First-principles data

compound; case; theory; remark; initial-state part of the O 1s shift (relative to the perfect crystal) [eV]
alpha-quartz SiO2; Si vacancy, charge 0, atom: O with 2 O at 1.45 to 1.46 Å, part of the defect; r2SCAN ΔSCF; such values missed their lab check; 3.68